Calculated properties

Compound, System, Theory, Remark, Result
CCHCH(O)CHC* → CCHCHO* + CHC* on Ir(111), -, harmonic transition-state theory on RPBE//rev-vdW-DF2, -, "log10 of the forward rate constant in s⁻¹ at 200 °C 5.3; log10 of the forward rate constant in s⁻¹ at 300 °C 6.8; log10 of the forward rate constant in s⁻¹ at 400 °C 7.8; log10 of the reverse rate constant in s⁻¹ at 300 °C, per site at unit coverages 4.8"
*CH2C(N)CH2O + *O → *CH2C(N)CHO + *OH on Cu(111), -, harmonic transition-state theory on r²SCAN+rVV10//rev-vdW-DF2, the same calculation in rev-vdW-DF2 missed its lab check on barriers, "log₁₀(k1/s⁻¹), forward step, per site with θ = 1 for each adsorbed reactant, T = 200 °C 1.3; log₁₀(k1/s⁻¹), forward step, per site with θ = 1 for each adsorbed reactant, T = 300 °C 3.3; log₁₀(k1/s⁻¹), forward step, per site with θ = 1 for each adsorbed reactant, T = 400 °C 4.7; log10 of the reverse rate constant in s⁻¹ at 300 °C, per site at unit coverages -1.0"
reaction MoCp(CO)2(NO)* → MoCp(CO)2* + NO* on Mo(110) precovered with 1.7 (Cp) per nm², 1.75 nm² of surface per periodic cell, harmonic transition-state theory on RPBE//rev-vdW-DF2, "an adsorbed state may be short-lived; it may split as it lands; the barrier may be too high, as the path starts above the reactants' lowest state; may be too fast, as any rise to the separated fragments isn't counted", log10 of the forward rate constant in s⁻¹ at 200 °C 5.5; log10 of the forward rate constant in s⁻¹ at 300 °C 6.8; log10 of the forward rate constant in s⁻¹ at 400 °C 7.7
carbon-depositing step CNH* → NH* + C* on the (10-15) face of ruthenium, -, harmonic transition-state theory on RPBE//rev-vdW-DF2, -, "log10 of the forward rate constant in s⁻¹ at 200 °C 1.8; log10 of the forward rate constant in s⁻¹ at 300 °C 3.8; log10 of the forward rate constant in s⁻¹ at 400 °C 5.2; log10 of the reverse rate constant in s⁻¹ at 300 °C, per site at unit coverages 3.5"
"surface reaction SiH2CH2CHCH2_ads → SiHCH2CHCH2_ads + H_ads on CoSi2(110), Co/Si termination", -, harmonic transition-state theory on rev-vdW-DF2, this method missed its lab check on barriers, log10 of the forward rate constant in s⁻¹ at 200 °C 10.7; log10 of the forward rate constant in s⁻¹ at 300 °C 11.2; log10 of the forward rate constant in s⁻¹ at 400 °C 11.5
reaction MoCl5* + Si* → MoCl4* + SiCl* on Si-terminated tetragonal MoSi2(112), -, harmonic transition-state theory on rev-vdW-DF2, "this method missed its lab check on barriers; the surface itself rearranges; a lower path, on which other bonds change too, may exist; further bonds break past the saddle", "log₁₀(k1/s⁻¹), forward step, per site with θ = 1 for each adsorbed reactant, T = 200 °C 4.4; log₁₀(k1/s⁻¹), forward step, per site with θ = 1 for each adsorbed reactant, T = 300 °C 5.9; log₁₀(k1/s⁻¹), forward step, per site with θ = 1 for each adsorbed reactant, T = 400 °C 7.0; log10 of the reverse rate constant in s⁻¹ at 300 °C, per site at unit coverages 5.7"
CHC* → CH* + C* on N/Ti-terminated TiN(100), -, harmonic transition-state theory on r²SCAN+rVV10//rev-vdW-DF2, the same calculation in rev-vdW-DF2 missed its lab check on barriers, "log10 of the forward rate constant in s⁻¹ at 200 °C -10.4; log10 of the forward rate constant in s⁻¹ at 300 °C -6.6; log10 of the forward rate constant in s⁻¹ at 400 °C -4.0; log10 of the reverse rate constant in s⁻¹ at 300 °C, per site at unit coverages 8.3"
the reaction CH2CHCHCH2O* + O* → CH2CHCHCHO* + OH* on Rh(111), -, harmonic transition-state theory on r²SCAN+rVV10//rev-vdW-DF2, "the same calculation in rev-vdW-DF2 missed its lab check on barriers; a lower path, on which other bonds change too, may exist; only an estimate, as no saddle converged; the slab's lower magnetic state isn't used", "log₁₀(k1/s⁻¹), forward step, per site with θ = 1 for each adsorbed reactant, T = 200 °C 1.7; log₁₀(k1/s⁻¹), forward step, per site with θ = 1 for each adsorbed reactant, T = 300 °C 3.7; log₁₀(k1/s⁻¹), forward step, per site with θ = 1 for each adsorbed reactant, T = 400 °C 5.2; log10 of the reverse rate constant in s⁻¹ at 300 °C, per site at unit coverages -0.6"
SiFI2* ⟶ SiI2* + F* at the Ni-terminated (100) facet of δ-phase Ni2Si (lattice constants b < a < c), -, harmonic transition-state theory on r²SCAN+rVV10//rev-vdW-DF2, the same calculation in rev-vdW-DF2 missed its lab check on barriers, log10 of the forward rate constant in s⁻¹ at 200 °C -5.7; log10 of the forward rate constant in s⁻¹ at 300 °C -2.4; log10 of the forward rate constant in s⁻¹ at 400 °C -0.1
"cleavage of fluorine from surface-bound TaF2, with TaF and F both staying adsorbed, on Al3Ta(110) terminated by aluminum", -, harmonic transition-state theory on rev-vdW-DF2, this method missed its lab check on barriers; DFT didn't follow the whole path, "log10 of the forward rate constant in s⁻¹ at 200 °C 5.6; log10 of the forward rate constant in s⁻¹ at 300 °C 6.8; log10 of the forward rate constant in s⁻¹ at 400 °C 7.7; log10 of the reverse rate constant in s⁻¹ at 300 °C, per site at unit coverages 9.0"
Ta(NH2)Cl3* → TaCl3* + NH2* on the N-terminated ε-TaN(10-11) surface, -, harmonic transition-state theory on r²SCAN+rVV10//rev-vdW-DF2, the same calculation in rev-vdW-DF2 missed its lab check on barriers, "log10 of the forward rate constant in s⁻¹ at 200 °C 7.8; log10 of the forward rate constant in s⁻¹ at 300 °C 8.8; log10 of the forward rate constant in s⁻¹ at 400 °C 9.4; log10 of the reverse rate constant in s⁻¹ at 300 °C, per site at unit coverages 4.4"
the reaction cyclo[CH2CH2CHCHCH]* → CpH* + H* on Si-terminated TaSi2(10-12), -, harmonic transition-state theory on optB88-vdW//rev-vdW-DF2, the same calculation in rev-vdW-DF2 missed its lab check on barriers, "log10 of the forward rate constant in s⁻¹ at 200 °C 4.3; log10 of the forward rate constant in s⁻¹ at 300 °C 6.0; log10 of the forward rate constant in s⁻¹ at 400 °C 7.1; log10 of the reverse rate constant in s⁻¹ at 300 °C, per site at unit coverages 7.2"
Al(Me-amd)(CH3)* → Al(CH3)* + Me-amd* on Al/Sc-terminated Al3Sc(111), "Me-amd: N,N'-dimethylacetamidinate", harmonic transition-state theory on r²SCAN+rVV10//rev-vdW-DF2, the same calculation in rev-vdW-DF2 missed its lab check on barriers; DFT didn't follow the whole path, "log10 of the forward rate constant in s⁻¹ at 200 °C 7.4; log10 of the forward rate constant in s⁻¹ at 300 °C 8.2; log10 of the forward rate constant in s⁻¹ at 400 °C 8.8; log10 of the reverse rate constant in s⁻¹ at 300 °C, per site at unit coverages 8.3"
the reaction Ni(tmeda)Cl2* + AlCl3* → Ni(tmeda)Cl* + AlCl4* on Al/Ni-terminated NiAl(110), tmeda: tetramethylethylenediamine, harmonic transition-state theory on r²SCAN+rVV10//rev-vdW-DF2, "the same calculation in rev-vdW-DF2 missed its lab check on barriers; the path may rise further; a lower minimum lies just before the saddle; only an estimate, as no saddle converged; further bonds break past the saddle", "log₁₀(k1/s⁻¹), forward step, per site with θ = 1 for each adsorbed reactant, T = 200 °C 7.0; log₁₀(k1/s⁻¹), forward step, per site with θ = 1 for each adsorbed reactant, T = 300 °C 7.8; log₁₀(k1/s⁻¹), forward step, per site with θ = 1 for each adsorbed reactant, T = 400 °C 8.4"
"CCCC_ads → 2 C2_ads on PtSi(011) (Si-term., b < a < c)", -, harmonic transition-state theory on RPBE//rev-vdW-DF2, -, "log10 of the forward rate constant in s⁻¹ at 200 °C -21.7; log10 of the forward rate constant in s⁻¹ at 300 °C -15.7; log10 of the forward rate constant in s⁻¹ at 400 °C -11.4; log10 of the reverse rate constant in s⁻¹ at 300 °C, per site at unit coverages 2.4"
reaction SiOC(CH3)(CHC(CH3)(O))* → acac* + Si* on Ru/Si-terminated CsCl-type RuSi(110), acac: acetylacetonate, harmonic transition-state theory on r²SCAN+rVV10//rev-vdW-DF2, the same calculation in rev-vdW-DF2 missed its lab check on barriers, "log10 of the forward rate constant in s⁻¹ at 200 °C 1.0; log10 of the forward rate constant in s⁻¹ at 300 °C 3.0; log10 of the forward rate constant in s⁻¹ at 400 °C 4.4; log10 of the reverse rate constant in s⁻¹ at 300 °C, per site at unit coverages 9.0"
"surface reaction Al(CH3)ClF_ads → Al(CH3)F_ads + Cl_ads on RhAl(110), Al/Rh termination", -, harmonic transition-state theory on optB88-vdW//rev-vdW-DF2, the same calculation in rev-vdW-DF2 missed its lab check on barriers, "log10 of the forward rate constant in s⁻¹ at 200 °C 10.6; log10 of the forward rate constant in s⁻¹ at 300 °C 10.9; log10 of the forward rate constant in s⁻¹ at 400 °C 11.2; log10 of the reverse rate constant in s⁻¹ at 300 °C, per site at unit coverages 10.5; log10 γ at 300 °C, γ = reaction probability per gas-surface collision 0.0"
the reaction TiBr* → Ti* + Br* on Si-terminated C49-TiSi2(021) (axes a < c < b), -, harmonic transition-state theory on r²SCAN+rVV10//rev-vdW-DF2, the same calculation in rev-vdW-DF2 missed its lab check on barriers; the surface itself rearranges, "log10 of the forward rate constant in s⁻¹ at 200 °C -0.1; log10 of the forward rate constant in s⁻¹ at 300 °C 2.0; log10 of the forward rate constant in s⁻¹ at 400 °C 3.5; log10 of the reverse rate constant in s⁻¹ at 300 °C, per site at unit coverages 7.8"
reaction Ir(EtCp)(cod)* → Ir(EtCp)* + cod* on Si-terminated IrSi(011) (axes b < a < c), "cod: 1,5-cyclooctadiene", harmonic transition-state theory on optB88-vdW//rev-vdW-DF2, "the same calculation in rev-vdW-DF2 missed its lab check on barriers; the path may rise further; the barrier may be far too high, as the path may not begin at the reactant's lowest pose; only an estimate, as no saddle converged", "log10 of the forward rate constant in s⁻¹ at 200 °C 4.0; log10 of the forward rate constant in s⁻¹ at 300 °C 5.4; log10 of the forward rate constant in s⁻¹ at 400 °C 6.4; log10 of the reverse rate constant in s⁻¹ at 300 °C, per site at unit coverages -9.1; log10 γ at 300 °C, γ = reaction probability per gas-surface collision -0.7"
the reaction MoO2Cl2* → MoO2Cl* + Cl* on Si-terminated Mo3Si(110), -, harmonic transition-state theory on optB88-vdW//rev-vdW-DF2, the same calculation in rev-vdW-DF2 missed its lab check on barriers; it probably has a faster way to split, "log10 of the forward rate constant in s⁻¹ at 200 °C 9.4; log10 of the forward rate constant in s⁻¹ at 300 °C 10.0; log10 of the forward rate constant in s⁻¹ at 400 °C 10.5; log10 of the reverse rate constant in s⁻¹ at 300 °C, per site at unit coverages 8.3; log10 γ at 300 °C, γ = reaction probability per gas-surface collision 0.0"